Li2Ga2SeS3 (C2) by WC (remark: doubtful: it includes the strain energy of another functional's geometry) → energy of mixing from LiGaS2 and LiGaSe2 in the I-42d structure 3.015 meV/atom